NiSO4 (Cmcm), (112) surface / r2SCAN+U / VBM depth below vacuum 7.9 eV